Simulation summary

vdW-DF-C09 run on AlB3N4 in No. 8, uniaxial strain ∥ [100]: +0.8% finished: strain energy per atom = 0.334 meV per atom, σ (uniaxial, tension positive) = 1.531 GPa
MACE-MPA-0 (machine-learned potential) run on Ga2InN3 in No. 119, uniaxial strain ∥ [001]: -1.5% finished: strain energy per atom = 1.067 meV per atom, σ (uniaxial, tension positive) = -1.695 GPa
PET-OMAD-S (machine-learned potential) run on InAlPAs in Pmm2, +2% biaxial strain in the (001) plane finished: strain energy per atom = 5.187 meV per atom, average in-plane normal stress (+ tensile, − compressive) = 1.714 GPa
PET-MAD-S 1.6 (machine-learned potential) run on TaLuS4 in No. 15, uniaxial ε_[001] = +1.5%, ε_⊥ = 0 finished: strain energy per atom = 2.358 meV per atom, σ (uniaxial, tension positive) = 2.373 GPa
DFT (PBEsol) run on delta-SnAu in No. 194, uniaxial strain ∥ [11-20]: -0.5% (remark: doubtful: the k-mesh, or the interpolation on it, may be too coarse) finished: strain energy per atom = 0.012 meV per atom, σ (uniaxial, tension positive) = -0.099 GPa
MACE-MPA-0+D3(BJ) (machine-learned potential) run on CuV2O6 in P-1, -1% uniaxial strain along [001] finished: strain energy per atom = 0.229 meV per atom, σ (uniaxial, tension positive) = -0.625 GPa
AM05 run on zinc-blende CdSe, -1% (110) biaxial strain finished: strain energy per atom = 1.321 meV per atom, average in-plane normal stress (+ tensile, − compressive) = -0.731 GPa
DFT (PBEsol) run on BiIn2SbSe4 in No. 10, -1.6% (001) biaxial strain finished: strain energy per atom = 2.854 meV per atom, average in-plane normal stress (+ tensile, − compressive) = -1.077 GPa
r2SCAN meta-GGA run on enargite-type Cu3PS4, +0.8% (001) biaxial strain finished: strain energy per atom = 1.174 meV per atom, average in-plane normal stress (+ tensile, − compressive) = 1.353 GPa
vdW-DF-cx run on Sr2AsBr in R-3m, +1.2% biaxial strain in the (0001) plane finished: strain energy per atom = 1.684 meV per atom, average in-plane normal stress (+ tensile, − compressive) = 0.734 GPa
MACE-MPA-0+D3(BJ) (machine-learned potential) run on fergusonite LuNbO4 in C2/c, +0.8% uniaxial strain along [100] finished: strain energy per atom = 0.426 meV per atom, σ (uniaxial, tension positive) = 1.395 GPa
DFT (PBEsol) run on KIF2 in P63/mmc, +3% biaxial strain in the (10-10) plane finished: strain energy per atom = 3.361 meV per atom, average in-plane normal stress (+ tensile, − compressive) = 0.827 GPa